Simulation summary

DFT-r2SCAN run on BaSr3F8 (Pm-3m), self-trapped hole finished: stabilisation energy of the self-trapped state = 1.59 eV, E_t − E_v = 4.37 eV, lattice deformation energy = 2.78 eV
DFT-HSE06 run on tetragonal SrTiO3, La replacing Sr (La_{Sr}) (remark: sensitive to the host's soft mode; the perfect host can distort, which the reference lacks; shallow levels aren't counted) finished: charge state with the lowest formation energy at every E_F in the gap = 1 e
DFT-HSE06 run on HfZrO4 (Pc, monoclinic), Ti replacing Hf paired with Sr replacing Hf (Ti_{Hf}–Sr_{Hf}), atomically ordered alloy (remark: the host may rearrange around Sr_Hf–Ti_Hf(0)) finished: (−2/0) thermodynamic transition level above the valence band edge = 1.38 eV, (−2/0) thermodynamic transition level below the conduction band edge = 4.21 eV
DFT-HSE06 run on Li8N2Te (I41md, tetragonal), N vacancy (V_{N}) finished: (+2/+3) thermodynamic transition level above the valence band edge = 0.08 eV, (+2/+3) thermodynamic transition level below the conduction band edge = 3.31 eV, (+1/+2) thermodynamic transition level above the valence band edge = 0.85 eV, (+1/+2) thermodynamic transition level below the conduction band edge = 2.53 eV, (0/+1) thermodynamic transition level above the valence band edge = 2.90 eV, (0/+1) thermodynamic transition level below the conduction band edge = 0.49 eV
DFT-r2SCAN run on Y5Ge3C(0001) surface (P63/mcm, hexagonal), terminated by half a plane of Y2C, with Y3Ge3 beneath finished: perpendicular relaxation of the outermost yttrium atoms away from the slab's central plane = -0.04 Å, perpendicular relaxation of the outermost carbon atoms away from the slab's central plane = -1.81 Å
DFT-r2SCAN run on Y4PdPt3(001) surface (Pm, monoclinic), Pd-terminated, with Y beneath and, on the other side, Pt-terminated, with Y beneath finished: surface energy γ̄ (mean of top and bottom surfaces) = 1.31 J/m², average tensile surface stress (τ_11 + τ_22)/2 = 0.9 N/m
r²SCAN+rVV10 with HSE06 band edges run on LaSbS2Br2 (P21/c), Eu on La's site, site 4e at 0.38 0.62 0.26, in the growth that favours it most finished: formation energy in the 0 charge state with the Fermi level at the valence band maximum = 0.39 eV, formation energy in the -1 charge state with the Fermi level at the valence band maximum = 1.59 eV
r²SCAN with HSE06 band edges run on BaZn2(AsO4)2 (P21/c, monoclinic), Ba vacancy (V_{Ba}) finished: unpaired electron count at charge +1 = 1, unpaired electron count at charge 0 = 0.00, unpaired electron count at charge -1 = 1, unpaired electron count at charge -2 = 0.00
r²SCAN+rVV10 run on C4H4CaO6 (C2/c, monoclinic), self-trapped hole (STH) finished: stabilisation energy of the self-trapped state = 0.78 eV, E_t − E_v = 2.49 eV, lattice deformation energy = 1.71 eV, activation energy for hopping = 0.35 eV
DFT-HSE06 run on hexagonal La2O3, O vacancy paired with Al replacing La (V_{O}–Al_{La}) (remark: a level of v_O(-1) may be missing) finished: E_b for (Al_{La}-V_{O})⁻² from Al_{La}⁻¹ + V_{O}⁻¹ (> 0 is attractive) = 0.28 eV
DFT-HSE06 run on RuSi4P4(101) surface (P1, triclinic), terminated by half a plane of P, with Si beneath, from the bulk band edges finished: E_vac − E_VBM = 5.3 eV
r²SCAN with HSE06 band edges run on Sr3ZnPtO6 (R-3c), O vacancy (remark: further charges may be stable) finished: ZPL position for electron capture by a center of charge +1 = 3.05 eV, lattice reorganization energy λ (e⁻ capture, initial q = +1) = 0.97 eV, mean phonon energy of the q → q − 1 electron-capture transition with q = +1 = 46 meV, lower bound to the Huang-Rhys S factor for electron capture at a centre in charge state +1 = 21.3, classical barrier for electron capture by multiphonon emission at a center of charge +1 = 1.11 eV, E_em (radiative e⁻ capture, initial charge +1) = 2.08 eV
r²SCAN with HSE06 band edges run on Mg3ZnO4 (Cm, monoclinic), F replacing O (F_{O}), site at 0.3 0 0.3, multiplicity 2, Wyckoff letter a finished: (0/+1) thermodynamic transition level above the valence band edge = 4.21 eV, (0/+1) thermodynamic transition level below the conduction band edge = 0.11 eV
DFT-r2SCAN run on WMo(100) surface (P4/nmm, tetragonal), WMo-terminated, with WMo beneath finished: work function = 4.7 eV
DFT-HSE06 run on CuHgSCl (Pmma), (011) surface, ending in Cl over HgS2, from the bulk band edges finished: EA = 4.0 eV
DFT-r2SCAN run on Ir5Sn7 (I4mm, tetragonal), neutral Sn vacancy (V_{Sn}), 4b site (0, 0.5, 0.09), under Sn-rich conditions finished: E_f (unrelaxed) = 2.63 eV, change in net magnetic moment = 0.0 Bohr magnetons